HSE06+D3(BJ) gives VZrPtS<sub>6</sub> (space group P3m1) a lowest optical phonon frequency at Γ (imaginary shown as negative) of 35.91 1/cm.
DFT-HSE06 gives LaTe<sub>2</sub> (lanthanum ditelluride) (space group C2/m) a computed direct gap E<sub>g</sub>,dir of 1.467 eV.
rVV10 predicts that BiSbTe<sub>2</sub>S (space group P2/m) has a shear modulus (VRH average) of 19.53 GPa, a Young's modulus E in the Hill approximation of 49.27 GPa, a Γ-point frequency of the computational cell's topmost phonon branch of 191.7 1/cm, a mixing energy relative to Bi<sub>2</sub>Te<sub>2</sub>S and Sb<sub>2</sub>Te<sub>2</sub>S in the R-3m structure of 1.312 meV per atom and a Poisson's ratio (Voigt–Reuss–Hill average) of 0.262.
DFT-HSE06 gives KNa<sub>2</sub>Au<sub>3</sub>BiSb (space group R3m) (remark: without LO-TO splitting) a highest-frequency Γ mode without LO–TO splitting of 185 1/cm.